compound  symmetry  case  theory  remark  result
hydroxylated wurtzite ZnO(10-10), with 3.0 terminal OH, 3.0 bridging OH and 3.0 H2O per nm²  -  C atom (in C2H5S; bonded to 3 H and C) of reacted EtSH (split into C2H5S (on Zn) and H2O (with OH from the slab, with no bond to the surface)), coverage 0.75 per nm²  PBEsol ΔSCF on r²SCAN+rVV10 geometries  its lab check passed, but had no case like this; other products may be lower  C 1s binding energy (referenced to the vacuum level of the adsorbate-free surface, calibrated to one measured line) 289.20 eV
the aqueous equilibrium [Sc(H2O)7]³⁺ + C6H4O2²⁻ ⇌ [Sc(C6H4O2)(H2O)4]⁺ + 3 H2O  -  ligand, in any protonation state: catecholate  r²SCAN-D4/SMD//B3LYP-D4 with no outer waters  the same calculation in ωB97M-V/SMD missed its lab check; the method's mean absolute error on like measurements is 10.1 log units  log stability constant (log₁₀ K) at 25 °C 38.4
clean Ir(111)  -  surface Ir atom (bonded to 9 Ir, and to C of the adsorbate; 0.1 Å above the adsorbate-free surface's top heavy atom) beside the adsorbed product of the step NMe2* → MeN=CH2* + H* (earlier: NMe2 is adsorbed alone), adsorption density 0.98 nm⁻²  r²SCAN on r²SCAN+rVV10 geometries  the product may have lower forms  ground-state Bader charge of Ir 0.06 e; Bader charge of Ir with the core hole (hole charge included) -0.11 e
single W adatom on C-covered Cu(100) (θ_C = 0.25 ML)  -  -  r²SCAN+rVV10  not checked against measurements; the adatom is metastable, as it's lower once it enters or rearranges the surface; functionals disagree on its spin; the added element's arrangement is assumed  hopping barrier along the easiest diffusion direction 0.533 eV
rutile SnO2  P42/mnm  Co on Sn's site, net spin 3 μB at charge 0 and 4 μB at charge -1, in a metastable form at charge 0  r2SCAN  a lower electronic state was found  mass-weighted atomic displacement between the relaxed 0 and -1 charge states 1.62 amu^½ Å; maximum ionic displacement between the 0 and -1 charge states 0.12 angstrom
zinc-blende ZnS(110), with one H2S for each top Zn, a third of them split into SH and H  -  C atom (in C2H6S; bonded to 3 H and C) of reacted EtSH (bonded to the surface, from which H2S came loose), coverage 0.82 per nm²  HSE06 ΔSCF on r²SCAN+rVV10 geometries  its lab check passed, but had no case like this; the surface is metastable, as it has a lower form; other products may be lower  C 1s binding energy (referenced to the vacuum level of the adsorbate-free surface, calibrated to one measured line) 290.10 eV
O interstitial near the interfaces of a HfO2/SiO2/Si(110) gate stack  -  1.6 Å into the amorphous HfO2 from interface 3, the second interface of SiO2 with HfO2, bonded to 2 Hf + 1 O at charge 0, bonded to 3 Hf at charge -2  HISS  one site in one model; one charge is only metastable; the defect moves or rebonds away from this site; its depth differs with its charge; the same calculation in HSE06 missed its lab check  thermodynamic transition level ε(-1/-2) relative to the Si valence band maximum -0.89 eV
the aqueous cleavage of the Al-N bond of Al(OH)2(H2O)-NH2 (a cluster model of AlN) by water  -  3 further explicit waters, in pure water, hydrolysis  PBE0-D3(BJ)/SMD//B3LYP-D4  this method missed its lab check; the metal has fewer neighbors than in many solids, so may react far more easily than its film; the metal may hold too few waters; ωB97M-V's barriers on metals are below measured ones  Gibbs free energy barrier at 25 °C (largest rise from the reactants or any preceding minimum) 31.9 kJ/mol; base-10 logarithm of the per-bond Eyring rate (s⁻¹) in neat water at 25 °C 7.2